{"formula": "Ni solute at the fcc Rh Σ3 (111)[1-10] STGB (coherent twin)", "case": "substituting for Rh, 5.33 solute atoms per nm²", "xc": "LDA + Landauer transport", "remark": "the same calculation in r2SCAN missed its lab check on pure metals' clean boundaries; what a magnetic solute adds depends strongly on the functional; the functionals differ on the solute's moment; may not be converged; its magnetic state is unsure", "spin-up channel area-specific resistance [fΩ m²]": 0.374, "RA_↓ [fΩ m²]": 0.374}